Simulation summary

[PET-OMAD-S+D3(BJ) (machine-learned potential)] CuAu-ordered In0.5Ga0.5P (space group P-4m2, No. 115): K0 = 77 GPa
[r2SCAN meta-GGA] ZnTiAg2 (space group Fm-3m): N(E) within ~0.2 eV of EF = 0.466 states/eV per atom, ⟨vF⟩ = 4.407 10⁵ m/s
[GGA-PBEsol] AlAgTi (space group P3m1, No. 156): E_f = -0.08 eV per atom
[MACE-MPA-0+D3(BJ) (machine-learned potential)] ordered Zr0.75Ti0.25O2 (space group P-4m2, No. 115): volume per atom = 11.2 Å^3/atom
[GGA-PBE] GaK3S3 (space group P2_1/c, No. 14): d_avg (S site to first-shell neighbours) = 2.337 angstrom
[DFT-LDA] SbVSe2Te2 (space group P2/m, No. 10): magnetization M = 0.00 μB/atom
[LAK] MoZrN2 (space group P-6m2, No. 187): calculated Eg = 0.00 eV
[GGA-PBEsol] Re4As6S3 (space group R3m, No. 160), uniaxial strain ε = +1% along [11-20]: E(ε) − E(0) = 0.830 meV atom⁻¹, σ_uniaxial (tensile > 0) = 1.552 GPa
[GFN1-xTB (tight binding)] B3N2As (space group C2/m): lowest Γ-point phonon frequency excluding acoustic modes (imaginary reported as negative) = 129.1 cm^-1
[WC] TiZrPb2O6 (space group P4mm, No. 99): calculated Eg = 1.68 eV
[GGA-PBEsol] HfCuPbO4 (space group I4mm, No. 107): calculated Eg = 0.00 eV
[r2SCAN meta-GGA] wurtzite CdTe (space group P6_3mc, No. 186), optimized starting from the Cmc2_1 phase: G_Hill = 13.57 GPa, modulus of elasticity (Hill average) = 36.63 GPa, elastic constant C11 = 59.23 GPa, elastic constant C12 = 33.32 GPa, elastic constant C13 = 27.14 GPa [experiment: CdTe (F-43m): shear modulus = 14.2 GPa, Young's modulus = 37.3 GPa]
[PBE+U] Mn6Li2KO12 (space group P-3, No. 147): magnetization M = 1.00 μB/atom
[GW (G0W0@LDA)] tetragonal TiBaO3 (space group P4mm, No. 99), uniaxial strain ε = +0.5% along [001]: calculated smallest direct gap = 3.971 eV [experiment: unstrained TiBaO3 (tetragonal, P4mm): smallest direct gap = 3.13 eV (single crystal, 298 K, from k^2 extrapolation, optical absorption edge)]
[GGA-PBEsol] RuAl2Co (space group Fm-3m), at 20 GPa: length of lattice vector a = 5.655 angstrom, mass per unit volume = 7.857 g/cm³, mean nearest-neighbor separation = 2.449 angstrom, shortest Al–X distance (X in the first shell) = 2.449 angstrom, longest Al bond length in the first coordination shell = 2.449 angstrom, ΔV/V0 = -7.875 %
[DFT-LDA] Rh2NiCu (space group Cm): length of lattice vector a = 9.397 angstrom, unit-cell parameter b = 2.626 angstrom, unit cell dimension c = 4.379 angstrom, mass per unit volume = 11.32 g/cm³, mean nearest-neighbor separation = 2.524 angstrom, cell angle beta (conventional cell) = 117.1 °
[PBE+D3] 2H-SiC (space group P63mc), started as wurtzite: aggregate shear-wave velocity VS = 7.658 km s⁻¹, Debye temperature from elastic constants = 1149 K [experiment: SiC (3C, F-43m): Debye temperature = 1200 K (300 K); SiC (phase not stated): transverse speed of sound = 7.27 km/s (approximate)]
[GGA-PBE] Mn7Co (space group Im-3m) (remark: doubtful): E_f = 0.10 eV per atom
[rev-vdW-DF2] Al3B5N8 (space group C2, No. 5), (100) plane strained biaxially by +3%: volume per atom = 9.0 Å^3/atom
[GW (G0W0@PBE)] MoWSeTe3 (space group P3m1, No. 156), (0001) plane strained biaxially by +2.4%: calculated Eg = 0.66 eV
[PET-OMat-S+D3(BJ) (machine-learned potential)] PdSr2O3 (space group Immm, No. 71), uniaxial strain ε = +1% along [001]: E(ε) − E(0) = 1.061 meV atom⁻¹, σ_uniaxial (tensile > 0) = 2.212 GPa
[GGA-PBE] Zr2PbBaO6 (space group Pmm2, No. 25), uniaxial strain ε = -2.4% along [100]: length of lattice vector a = 4.112 angstrom, unit-cell parameter b = 8.450 angstrom, unit cell dimension c = 4.306 angstrom, mass per unit volume = 6.914 g/cm³, mean nearest-neighbor separation = 2.183 angstrom, shortest O–X distance (X in the first shell) = 2.009 angstrom
[SevenNet-0 (machine-learned potential)] Pt3Co3Fe2 (space group R-3m, No. 166): volume per atom = 13.0 Å^3/atom
[HSE06@PBE] zinc-blende ZnS (space group F-43m), +1.5% shear strain between [110] and [001]: calculated smallest direct gap = 3.353 eV [experiment: unstrained ZnS (β, F-43m): band gap = 3.6 eV (0 K)]
[DFT-LDA] AlIn2AsSb2 (space group Imm2, No. 44), (100) plane strained biaxially by +3.6%: E(ε) − E(0) = 22.46 meV atom⁻¹, half-trace of the in-plane stress tensor (compression negative) = 3.385 GPa
[GGA-PBE] CoNiSi2 (space group P4/mmm, No. 123): volume per atom = 11.0 Å^3/atom
[WC] PtHf4Si3 (space group Pm, No. 6), (001) plane strained biaxially by +4.5%: N(E) within ~0.2 eV of EF = 0.623 states/eV per atom
[GGA-PBE] rutile GeO2 (space group P4_2/mnm, No. 136), P = 4.5 GPa: harmonic mean of the directional hole effective masses = 1.312 m_e
[r2SCAN meta-GGA] ordered W0.4Mo0.6 (space group C2/m, No. 12), uniaxial strain ε = -1.5% along [100]: volume per atom = 15.7 Å^3/atom
[r2SCAN meta-GGA] LiNbCl6, sheet: ionisation energy = 7.86 eV
[PET-OMat-S (machine-learned potential)] ordered ZnSe0.5Te0.5 (space group P3m1, No. 156): elastic constant C44 = 18.79 GPa, ν (Hill average) = 0.291, polycrystalline longitudinal sound velocity = 3.816 km s⁻¹, aggregate shear-wave velocity VS = 2.070 km s⁻¹, Debye temperature from elastic constants = 230.4 K
[PW91] layered hexagonal AlN (space group P6_3/mmc, No. 194), P = 10 GPa: K0 = 249 GPa [experiment: AlN (hexagonal, P63mc) at ambient pressure: bulk modulus = 207.9 GPa]